DFT results

the gas-phase ion-pair formation e⁻ + ReO2Me → Re(O)Me⁺ + O⁻ + e⁻ by PBE0-D3(BJ)//ωB97X-D3(BJ) (remark: not checked against measurements; a ground state's spin is unsure) => minimum energy thermochemically required for the reaction at 0 K 13.56 eV
gas-phase DEA reaction e⁻ + SrF → Sr + F⁻ by B2GP-PLYP-D3(BJ)//ωB97X-D3(BJ) (remark: not checked against measurements) => minimum energy thermochemically required for the reaction at 0 K 2.13 eV
gas-phase dissociative electron attachment e⁻ + PhSH → C6H5S (SMILES [S]c1ccccc1) + H⁻, parent molecule: benzenethiol by PBE0-D3(BJ)//ωB97X-D3(BJ) (remark: not checked against measurements) => minimum energy thermochemically required for the reaction at 0 K 2.68 eV
the gas-phase dissociative ionization e⁻ + ZrCpMe3 → ZrCpMe2⁺ + CH3 + 2 e⁻ by B2GP-PLYP-D3(BJ)//ωB97X-D3(BJ) (remark: not checked against measurements) => minimum energy thermochemically required for the reaction at 0 K 8.95 eV
dissociative electron ionisation of an isolated Co(CO)(NO)(N2) molecule into Co(CO)(N2)⁺, neutral NO and 2 outgoing electrons by r2SCAN-D4//ωB97X-D3(BJ) (remark: not checked against measurements) => minimum energy thermochemically required for the reaction at 0 K 9.48 eV
gas-phase ion-pair formation e⁻ + AlCl(NMe2)2 → Al(NMe2)2⁺ + Cl⁻ + e⁻ by PBE0-D3(BJ)//ωB97X-D3(BJ) (remark: not checked against measurements) => minimum energy thermochemically required for the reaction at 0 K 7.96 eV
gas-phase ion-pair formation e⁻ + ZrCp2Me → ZrCp2⁺ + CH3⁻ + e⁻ by ωB97M-V//ωB97X-D3(BJ) (remark: not checked against measurements) => minimum energy thermochemically required for the reaction at 0 K 8.10 eV
EI fragmentation Rh(OH)2 + e⁻ → [OH]⁺ + Rh(OH) + 2e⁻ (gas phase) by CCSD(T)//ωB97X-D3(BJ) (remark: not checked against measurements) => minimum energy thermochemically required for the reaction at 0 K 16.32 eV
fragmentation of a free LaH molecule into La⁺ + H⁻ by inelastic electron scattering by PBE0-D3(BJ)//ωB97X-D3(BJ) (remark: not checked against measurements; an atom's spin-orbit lowering may be too small) => minimum energy thermochemically required for the reaction at 0 K 7.52 eV
gas-phase dissociative ionization e⁻ + ZnEt(SMe) → ZnEt⁺ + SMe + 2 e⁻ by CCSD(T)//ωB97X-D3(BJ) (remark: not checked against measurements) => minimum energy thermochemically required for the reaction at 0 K 10.39 eV
gas-phase dissociative ionization e⁻ + MoO2MeCl → Mo(O)MeCl⁺ + O + 2 e⁻ by CCSD(T)//ωB97X-D3(BJ) (remark: not checked against measurements; some of this molecule's thresholds have a large triples correction) => minimum energy thermochemically required for the reaction at 0 K 14.92 eV
gas-phase dissociative electron attachment e⁻ + (SiMeCl2)2 → CH3SiCl2SiCl2CH2⁻ + H, parent molecule: 1,1,2,2-tetrachloro-1,2-dimethyldisilane by CCSD(T)//ωB97X-D3(BJ) (remark: not checked against measurements) => minimum energy thermochemically required for the reaction at 0 K 2.01 eV
gas-phase dissociative electron attachment e⁻ + MoO2(OEt) → MoO(OEt)⁻ + O by r2SCAN-D4//ωB97X-D3(BJ) (remark: not checked against measurements) => minimum energy thermochemically required for the reaction at 0 K 5.82 eV
gas-phase dissociative electron attachment e⁻ + AlMe2(StBu) → AlMe(StBu)⁻ + CH3 by ωB97M-V//ωB97X-D3(BJ) (remark: not checked against measurements) => minimum energy thermochemically required for the reaction at 0 K 2.10 eV
gas-phase dissociative electron attachment e⁻ + SiCl2(PMe3) → SiCl(PMe3) + Cl⁻ by r2SCAN-D4//ωB97X-D3(BJ) (remark: not checked against measurements) => minimum energy thermochemically required for the reaction at 0 K 0.56 eV
gas-phase dissociative ionization e⁻ + Zn(SMe)2 → Zn(SMe) + SMe⁺ + 2 e⁻ by CCSD(T)//ωB97X-D3(BJ) (remark: not checked against measurements) => minimum energy thermochemically required for the reaction at 0 K 12.60 eV